First-principles data

When GaBNSb (R3m) is calculated with DFT-PBEsol, the ΔE_f is 0.03 eV atom⁻¹. We ran MACE-MPA-0+D3(BJ) (machine-learned potential) on a freestanding sheet of rhombohedral zinc thioindate (1 layer) and found that its ΔE_f is -0.61 eV atom⁻¹. When TaWMo2Si8 (Pmmm) is calculated with revTPSS, the ΔE_f is -0.59 eV atom⁻¹. When ordered HfMo0.5W0.5Fe4 (P3m1) is calculated with optB88-vdW (remark: doubtful: it includes the strain energy of another functional's geometry), the ΔE_f is -0.15 eV atom⁻¹.